Within DFT-HSE06, Ba₂H₂S (space group I4/mmm) is found to have a computed E_gap of 3.33 eV. Within OFR2, EuSe2 (space group Immm) (remark: doubtful: it includes the strain energy of another functional's geometry) is found to have an enthalpy of formation of -1.45 eV per atom. Within DFT-HSE06, Pb3Si3C8 (space group R3m) is found to have a computed E_gap of 0.00 eV. CaOSe₂Si (space group P2₁2₁2₁) was studied in SevenNet-0 (machine-learned potential), where its bulk modulus K equals 28 GPa.